DFT results

Mo in No. 229, [0-11] step (for a miscut toward (100)) on the (211) surface, non-reconstructed, one atomic layer in height | GGA-PBEsol (remark: not checked against measurements; not resolved from the numerical error) | step-step repulsion coefficient A (in an energy per length of A/w² for terraces of width w): -293 meV Å
Cu in No. 225, surface step with line direction [011] on the (100) plane, non-reconstructed, one atomic layer in height | RPBE on rescaled PBEsol geometries (remark: not checked against measurements; fitted to a few narrow terraces) | step-step repulsion coefficient A (in an energy per length of A/w² for terraces of width w): 123 meV Å
RuAl in No. 221, step running parallel to [010] on Al-terminated (100) terraces, non-reconstructed, one atomic layer in height | LDA on rescaled PBEsol geometries (remark: not checked against measurements; not resolved from the numerical error) | step-step repulsion coefficient A (in an energy per length of A/w² for terraces of width w): 336 meV Å
TiN in No. 225, surface step with line direction [010] on the (100) plane, non-reconstructed, one atomic layer in height | r2SCAN+rVV10 on rescaled PBEsol geometries (remark: not checked against measurements; fitted to a few narrow terraces) | step-step repulsion coefficient A (in an energy per length of A/w² for terraces of width w): 894 meV Å
W in No. 229, surface step with line direction [1-10] on the (110) plane, non-reconstructed, one atomic layer in height | LDA on rescaled PBEsol geometries (remark: not checked against measurements; not resolved from the numerical error) | step-step repulsion coefficient A (in an energy per length of A/w² for terraces of width w): -181 meV Å
NiAl in No. 221, surface step with line direction [1-11] on the (110) plane, non-reconstructed, one atomic layer in height | GGA-PBEsol (remark: not checked against measurements; fitted to a few narrow terraces) | step-step repulsion coefficient A (in an energy per length of A/w² for terraces of width w): 340 meV Å